Simulation summary

Task: estimate the r2SCAN meta-GGA result for Pd migration by the interstitial mechanism in Hf in P63/mmc (remark: this method missed its lab check).
Answer: maximum saddle-point energy along the path, referenced to the guest atom on a substitutional site 2.26 eV

Q: What does PBEsol on r²SCAN geometries give for Li migration by the interstitial mechanism in Zr in P63/mmc (remark: the same calculation in r2SCAN missed its lab check)?
A: The maximum saddle-point energy along the path, referenced to the guest atom on a substitutional site is 1.81 eV.

Task: estimate the PBEsol on r²SCAN geometries result for iron interstitial migration in Ti in P6₃/mmc (remark: the same calculation in r2SCAN missed its lab check).
Answer: maximum saddle-point energy along the path, referenced to the guest atom on a substitutional site 0.61 eV